SnAg<sub>3</sub> (P6<sub>3</sub>/mmc)
functional: r²SCAN-L
density of electronic states g(E) within roughly 0.2 eV on either side of the Fermi level: 0.275 states/eV per atom

Zn<sub>4</sub>Cu<sub>3</sub>Mn (P4/mmm), +0.75% (100) biaxial strain
functional: MS1
net spin moment: 0.35 μ_B/atom

CrNi3Se2S2 (Cmm2)
functional: SevenNet-l3i5 (machine-learned potential)
formation enthalpy: -0.44 eV atom⁻¹

TlGeTe<sub>3</sub> (P2<sub>1</sub>/m), P = 0.5 GPa
functional: PET-OMat-S (machine-learned potential)
remark: doubtful: the cells may differ in a second way, such as a distortion that only some of them made, so their differences needn't come from the stated change
V/N: 31.2 A^3/atom

Ir<sub>5</sub>WV<sub>4</sub> (P4/mmm)
functional: MACE-MPA-0 (machine-learned potential)
formation enthalpy: -0.44 eV atom⁻¹

In<sub>5</sub>N<sub>2</sub>PAs<sub>2</sub> (R3m)
functional: PET-MAD-S 1.6 (machine-learned potential)
bulk modulus: 77 GPa

Al<sub>3</sub>Cd<sub>4</sub>AgBa<sub>2</sub> (P-4m2)
functional: DFT-HSE06
calculated VBM–CBM gap: 0.00 eV

Pb<sub>5</sub>S<sub>2</sub>SeTe<sub>2</sub> (I4mm), +1.6% (110) biaxial strain
functional: DFT-PBEsol
remark: doubtful
reciprocal of the direction-averaged inverse hole effective mass: 0.294 m_0

PbCd<sub>2</sub>S<sub>3</sub> (P-3m1)
functional: MACE-MPA-0 (machine-learned potential)
remark: without LO-TO splitting
highest Γ-point phonon frequency: 258 cm^-1

Mn2SiSe4 (I-42m)
functional: DFT-r2SCAN
remark: doubtful: it relaxed to a cell whose proportions differ from the given one's by over 8%; without LO-TO splitting
highest Γ-point phonon frequency: 417 cm^-1

Ag<sub>2</sub>SbInTe<sub>4</sub> (C2)
functional: DFT-r2SCAN
formation enthalpy: -0.15 eV atom⁻¹

Sc<sub>3</sub>La<sub>5</sub>Sb<sub>8</sub> (R-3m)
functional: PET-OMAD-S+D3(BJ) (machine-learned potential)
C<sub>44</sub>: 47.87 GPa
isotropic Poisson ratio (VRH): 0.357
longitudinal wave speed c<sub>L</sub> in a polycrystal: 3.584 km s⁻¹
shear sound speed (polycrystalline): 1.689 km s⁻¹
Θ<sub>D</sub> (elastic): 184.3 K

Y2SiCrO8 (I-4)
functional: DFT-PBEsol
remark: doubtful
reciprocal of the direction-averaged inverse hole effective mass: 3.772 m_0

CsPdO6Br (P312)
functional: SevenNet-l3i5 (machine-learned potential)
bulk modulus: 45 GPa

NbYPb<sub>2</sub>O<sub>6</sub> (C2/m)
functional: DFT-r2SCAN
V/N: 14.4 A^3/atom

BiInTe<sub>2</sub> (C2/c)
functional: DFT-HSE06
calculated VBM–CBM gap: 0.00 eV